GaZnAg2Sc4 in R-3m, No. 166 by DFT (PBEsol) => calculated band gap 0.00 eV